DFT results

single Fe adatom on clean MgO(100) by rev-vdW-DF2 (remark: the same calculation in r2SCAN+rVV10 missed its lab check on barriers) => hopping diffusion barrier in the easiest direction 0.724 eV
single Nb atom adsorbed on Nb(100) by GGA-PBEsol (remark: the same calculation in r2SCAN+rVV10 missed its lab check on barriers) => hopping diffusion barrier in the easiest direction 0.876 eV
Ge_1 on monolayer WSe2 by rev-vdW-DF2 (remark: the same calculation in r2SCAN+rVV10 missed its lab check on barriers) => hopping diffusion barrier in the easiest direction 0.290 eV
a single Ta adatom on Mo(110) under 1.5% of biaxial compression by r2SCAN+rVV10 (remark: not checked against measurements) => hopping diffusion barrier in the easiest direction 0.523 eV
F_1 on Al(100) by r2SCAN+rVV10 (remark: this method missed its lab check on barriers) => hopping diffusion barrier in the easiest direction 0.221 eV
a single Cr adatom on Cu(110) by r2SCAN+rVV10 (remark: this method missed its lab check on barriers) => hopping diffusion barrier in the easiest direction 0.166 eV, hopping diffusion barrier in the second easiest direction 1.096 eV, barrier for exchange with a surface atom 0.320 eV
single Na adatom on clean TaC(100) by r2SCAN+rVV10 (remark: this method missed its lab check on barriers; the program warned about an electronic state) => hopping diffusion barrier in the easiest direction 0.120 eV
individual oxygen adatom on the surface of monolayer 1T-PtSe2 by HSE06//r2SCAN+rVV10 (remark: the same calculation in r2SCAN+rVV10 missed its lab check on barriers) => hopping diffusion barrier in the easiest direction 1.364 eV
Rh_1 on Os(0001) by GGA-PBEsol (remark: the same calculation in r2SCAN+rVV10 missed its lab check on barriers) => hopping diffusion barrier in the easiest direction 0.496 eV
single Zn adatom on α-quartz SiO2(0001) with 9.7 geminal silanols per nm² by rev-vdW-DF2 (remark: the same calculation in r2SCAN+rVV10 missed its lab check on barriers; the adatom is only metastable, as it can react with the surface) => hopping diffusion barrier in the easiest direction 0.034 eV
Zn_1 on Ru(10-10) by r2SCAN+rVV10 (remark: this method missed its lab check on barriers; the slab's magnetism may be an artefact) => hopping diffusion barrier in the easiest direction 0.312 eV
one adsorbed Ag atom on a (110)-oriented W substrate compressed by 3% along both in-plane directions by GGA-PBEsol (remark: not checked against measurements) => hopping diffusion barrier in the easiest direction 0.207 eV